First-principles data

reduced-density amorphous InGaZnO$_4$ (ρ = 4.75 g cm⁻³), In atom (bonded to 4 O; to 5 O without the defect; 2.42 Å from the defect) at an O vacancy (charge +2; the missing O was bonded to 1 In, 1 Ga and 1 Zn; nearest metals In at 2.4 Å, Zn at 2.5 Å, Ga at 3.0 Å, Ga at 3.4 Å and Zn at 3.8 Å) / LAK on r²SCAN geometries (remark: such values missed their lab check, which had only other elements; a learned potential made the glass; includes a lasting rearrangement of the glass) / ¹¹⁵In quadrupolar coupling constant C_Q 382 MHz